Computed values

Task: estimate the LDA result for Sb substituting for S (next to 1 S and 1 Se) in SeS (P2) (8.33% Sb) (remark: doubtful).
Answer: net magnetic moment of the simulation cell (spin only) 0.000 Bohr magnetons and largest local magnetic moment (spin contribution) 0.000 Bohr magnetons

Q: What does PBEsol give for the (010) surface of SnSiO4 (Cmmm) (12.9 Å film)?
A: The electron affinity is 5.82 eV.

Task: estimate the PBEsol result for Ni3AuIn2 (I4mm).
Answer: ΔEf -0.05 eV per atom

Task: estimate the PBE result for GaAl2P3 (11-20) (P3m1) (t_film = 9.7 Å).
Answer: calculated lowest direct bandgap 1.176 eV

Task: estimate the r2SCAN+D3(BJ) result for TaWMo2S8 (P3m1).
Answer: ΔEf -1.07 eV per atom

Q: What does LDA give for neutral antisite Zr on the Rh sublattice in CuAl2-type Zr2Rh (supercell of 24 atoms)?
A: The D(E) averaged from about 0.4 eV below to about 0.4 eV above EF is 1.254 states/eV per atom.

Q: What does LDA give for NaSc2AgO4 (C2/m)?
A: The electron effective mass m* is 0.49 m₀.

Task: estimate the PBE result for ordered Mg0.75Zn0.25O (R-3m).
Answer: lattice constant a 3.025 angstrom and unit-cell edge length c 29.57 angstrom

Q: What does LAK give for HfB2 (P-3m1)?
A: The D(E) averaged from about 0.4 eV below to about 0.4 eV above EF is 0.080 states/eV per atom.

Task: estimate the MACE-MPA-0 (machine-learned potential) result for LaSc (P4/mmm).
Answer: B0 35 GPa

Task: estimate the r2SCAN result for alpha-TiPt (001) (t_film = 4.8 Å).
Answer: work function φ 4.27 eV

Q: What does PBE give for the neutral As self-interstitial in CuPt-ordered GaP0.5As0.5 (supercell of 28 atoms)?
A: The max. displacement of host atoms is 1.081 angstrom.

Q: What does PBE give for Cd3Ga2SnO8 (Cm)?
A: The electron effective mass m* is 0.13 m₀.

Q: What does PBE give for ordered Mg0.5Zn0.5GeO3 (R3)?
A: The calculated widest band gap in the vicinity of the Fermi level is 3.098 eV and the calculated HOMO-LUMO energy gap ΔEHL is 3.098 eV.

Q: What does LDA give for a sheet of InGaSe2 (P3m1) (2 layers)?
A: The calculated bandgap energy is 0.99 eV.

Task: estimate the PBEsol result for ordered Zr0.5Ti0.5O2 (100) (C2) (t_film = 4.9 Å).
Answer: surface energy 0.78 J/m2